DFT results

Q: What does DFT (r2SCAN) give for tantalum (Ta) (Fm3̄m, No. 225) (remark: doubtful: the cell is unstable against strain in DFT)?
A: The C11 is 124.2 GPa, the C12 is 236.5 GPa and the C44 is 82.16 GPa.

Task: estimate the hybrid DFT (HSE06) result for Li2PbCrO4 (I-42m) (remark: doubtful: the cell is unstable against strain in DFT).
Answer: C11 166.2 GPa, C12 67.96 GPa, C13 65.50 GPa, C33 95.75 GPa and C44 -10.86 GPa

Task: estimate the MACE-MPA-0 (machine-learned potential) result for Ag1 Al2 Cu2 Ni3 (R3m, No. 160).
Answer: C11 239.4 GPa, C12 108.5 GPa, C13 94.12 GPa, C33 211.4 GPa and C44 29.51 GPa

Q: What does SevenNet-0 (machine-learned potential) give for Si1 Ti1 V1 (P4/nmm, No. 129) (remark: doubtful: the cell is unstable against strain in DFT)?
A: The C11 is 180.7 GPa, the C12 is 184.5 GPa, the C13 is 141.7 GPa, the C33 is 274.0 GPa and the C44 is 61.27 GPa.

Task: estimate the SevenNet-l3i5 (machine-learned potential) result for Co2 Nb1 V3 (P4/mmm, No. 123).
Answer: C11 221.6 GPa, C12 222.0 GPa, C13 210.3 GPa, C33 237.1 GPa and C44 59.93 GPa

Task: estimate the MACE-MPA-0 (machine-learned potential) result for Au2 In3 Pd1 Pt6 (P3m1, No. 156).
Answer: C11 229.4 GPa, C12 154.9 GPa, C13 106.7 GPa, C33 236.4 GPa and C44 14.65 GPa

Task: estimate the EAM (force field) result for Ag3 Ta1 (I4/mmm, No. 139) (in the TaPd₃ lattice).
Answer: C11 216.7 GPa, C12 257.4 GPa, C13 171.5 GPa, C33 225.5 GPa and C44 78.03 GPa

Task: estimate the SevenNet-0 (machine-learned potential) result for Ge1 La1 N2 O2 Y1 (P3m1, No. 156).
Answer: C11 128.0 GPa, C12 71.30 GPa, C13 66.81 GPa, C33 194.8 GPa and C44 -13.08 GPa

Task: estimate the SevenNet-l3i5 (machine-learned potential) result for Hf3 Ir2 Nb3 Ru4 (P4/mmm, No. 123) (remark: doubtful: the cell is unstable against strain in DFT).
Answer: C11 291.7 GPa, C12 178.0 GPa, C13 210.7 GPa, C33 239.1 GPa and C44 57.49 GPa

Q: What does PET-OMat-S+D3(BJ) (machine-learned potential) give for Ca2 I1 Sb1 (P3m1, No. 156)?
A: The C11 is 44.24 GPa, the C12 is 17.29 GPa, the C13 is 17.06 GPa, the C33 is 54.92 GPa and the C44 is -3.15 GPa.

Task: estimate the hybrid DFT (HSE06) result for Br2 Hf1 Se1 (R3m, No. 160) (remark: doubtful: the cell is unstable against strain in DFT).
Answer: C11 31.94 GPa, C12 44.58 GPa, C13 4.04 GPa, C33 6.72 GPa and C44 3.63 GPa

Task: estimate the SevenNet-l3i5 (machine-learned potential) result for Ga8 Pb1 (I4/mmm, No. 139).
Answer: C11 44.92 GPa, C12 49.24 GPa, C13 47.14 GPa, C33 48.35 GPa and C44 1.25 GPa